We ran r2SCANh on Pb2ZnS3 [C2/m] and found that its calculated smallest direct gap is 2.074 eV.
We ran r2SCAN on ordered Cs0.25K0.25Rb0.5MgP [I4mm, tetragonal] (biaxially strained by +2% in the (100) plane) and found that its calculated smallest direct gap is 1.908 eV.
When TiPdGe [F-43m] is calculated with revPBE0, the calculated smallest direct gap is 2.728 eV.
When ordered Mg0.5Cd0.25Hg0.25Te [P3m1, trigonal] ((0001) plane strained biaxially by +2%, remaining dimensions unchanged) is calculated with mBJ, the calculated smallest direct gap is 1.105 eV.